DFT results

Task: estimate the ωB97X-V result for an intermediate in the gas-phase ligand-exchange reaction WOCl₄ + AlH(CH₃)₂ → WH(O)Cl₃ + Al(CH₃)₂Cl (spin singlet, original and newly formed bonds coexisting).
Answer: r(W–Al) for the extra bond linking the two reactants 3.18 Å, MBO(W–Al) for the additional bond between reactants 1 and 2 0.13 and net Hirshfeld charge on the first reactant moiety -0.08 e